## intermetallic Rh$_3$NiAl$_4$ (P4/mmm)
hybrid DFT (HSE06) results
lowest optical phonon at the zone centre (negative if imaginary): 98.84 cm⁻¹

## sodium gallium phosphide NaGaP (C2/m)
PET-OMat-S (machine-learned potential) results
formation energy: -0.40 eV/atom

## cobalt nickel vanadium antimonide CoNiV$_2$Sb$_4$ (P312)
PET-OMat-S (machine-learned potential) results
remark: doubtful: it relaxed to a cell whose proportions differ from the given one's by over 8%
shear modulus (Hill average): 52.51 GPa
Young's modulus (Hill average): 137.3 GPa
highest zone-centre vibration of the computed cell: 274.7 cm⁻¹
energy relative to the P-3m1 order: -2.101 meV/atom
Poisson's ratio (Hill average): 0.307
longitudinal speed of sound in a polycrystal: 4.870 km/s

## lithium iron selenide LiFeSe$_2$ (P6$_3$mc)
SevenNet-0 (machine-learned potential) results
volume: 17.3 Å³/atom

## TiAl4 (I4/m)
PET-MAD-S 1.6 (machine-learned potential) results
elastic constant C44: 75.76 GPa
Poisson's ratio (Hill average): 0.273

## MgGe$_3$S$_2$Se$_2$ (R-3m)
DFT (r2SCAN) results
remark: doubtful
electron effective mass: 0.28 m_e

## In2Al6Sb5As3 (P3m1), -1.5% biaxial strain in the (0001) plane
r2SCAN+rVV10 results
onset of strong absorption (10 per μm): 2.548 eV
reflectance at 589 nm: 33.72 %
refractive index at 589 nm: 3.760
extinction coefficient at 589 nm: 0.181
refractive index at 193 nm: 1.086
extinction coefficient at 193 nm: 2.417

## vanadium tungsten boride VWB$_4$ (Pmma)
MACE-MPA-0 (machine-learned potential) results
formation energy: -0.43 eV/atom